Crystal & Case & Functional & Remark & Bottom of the ALD process temperature window, scan of 50–400 °C [°C] \\
\hline
AB-type thermal Ir ALD on Ir(111) (A = Ir(cod)(MeCp), B = H$_{2}$O$_{2}$) & doses: 10 Pa for 2 s then 100 Pa for 10 s, with 5 s purges, cod: 1,5-cyclooctadiene & a mean-field microkinetic model on r2SCAN+rVV10//rev-vdW-DF2 (worse than guessing on published processes) & this model missed its lab check; the model has no sink for the precursor's carbon, so any that stays limits growth & 325 \\
Rh(acac)3/purge/NH$_{3}$/purge/H$_{2}$/purge recipe for thermal ALD of Rh on Rh(111) & doses: 10 Pa for 2 s then 100 Pa for 10 s then 100 Pa for 10 s, with 5 s purges, acac: acetylacetonate & a mean-field microkinetic model on r2SCAN+rVV10//rev-vdW-DF2 (worse than guessing on published processes) & this model missed its lab check; the model has no sink for the precursor's carbon, so any that stays limits growth; the slab's lower magnetic state isn't used & 225 \\
ruthenium growth on Ru(0001) by thermal ALD with sequential pulses of Ru(COD)(CO)$_{3}$, O$_{2}$ and CH$_{3}$OH & doses: 10 Pa for 2 s then 100 Pa for 10 s then 100 Pa for 10 s, with 5 s purges, cod: 1,5-cyclooctadiene & a mean-field microkinetic model on optB88-vdW//rev-vdW-DF2 (worse than guessing on published processes) & this model missed its lab check; the model has no sink for the precursor's carbon, so any that stays limits growth & 325 \\